First-principles data

formula; space group; theory; result
CaCuAlSi₂; I4̄m2; r2SCAN meta-GGA; volume 17.3 Å³ per atom
Pd7ZnAs2; I4/mmm; r2SCAN meta-GGA; "plasma frequency 4.66 eV; rms Fermi velocity 6.16 ×10⁵ m/s; resistivity times mean free path 15.4 ×10⁻¹⁶ Ω m²; lowest plasma frequency 4.31 eV; highest plasma frequency 5.30 eV; resistivity times mean free path along best axis 12.0 ×10⁻¹⁶ Ω m²"
Ca₃Rh₈B₆; Fmmm; r2SCAN meta-GGA; bulk modulus 183 GPa
Y6BiP3S2; C2/m; r2SCAN meta-GGA; "permittivity at 633 nm (ε1) 5.7; permittivity at 633 nm (ε2) 4.6"
Mg₅PaN₅; C2/m; r2SCAN meta-GGA; volume 12.9 Å³ per atom
Sr2Pd2Zn; Immm; r2SCAN meta-GGA; volume 24.0 Å³ per atom
Ti₂NbFe₅B₂; P4/mbm; r2SCAN meta-GGA; "field gradient Vzz (Ti) 0.84 ×10²¹ V/m²; field gradient's asymmetry (Ti) 0.83; quadrupole coupling size (Ti) 5.00 MHz; highest NQR line (Ti) 0.992 MHz; field gradient Vzz (Nb) 0.39 ×10²¹ V/m²; field gradient's asymmetry (Nb) 0.00"
ZrNbCu₂Si₄; P4mm; r2SCAN meta-GGA; resistivity times mean free path along worst axis 98.2 ×10⁻¹⁶ Ω m²
ScFeRh2; Fm-3m; r2SCAN meta-GGA; "log moment slope with log volume 0.36; hydrostatic bulk modulus 175 GPa"
delafossite CuFeO₂; -; r2SCAN+U; electron effective mass 1.80 electron masses
elpasolite K₂NaYF₆; -; r2SCAN meta-GGA; "nearest neighbours (Y–F) 2.15 Å; nearest neighbours (Na–F) 2.21 Å; nearest neighbours (K–F) 3.09 Å"
LiTaO₃; P1̄; r2SCAN meta-GGA; "mean Bader basin volume (Li) 3.3 Å³; mean Bader basin volume (Ta) 9.3 Å³; mean Bader basin volume (O) 16.2 Å³"